crystal; symmetry; functional; energy separation between the two highest valence bands [eV]
natroxalate (disodium oxalate); -; r²SCAN; 0.00
iodine trifluoride; #62; r2SCAN+rVV10; 0.00
Y3ScSe6; #148; r2SCAN+rVV10; 0.00
MgHgCd2Se4; #121; r2SCAN+rVV10; 0.00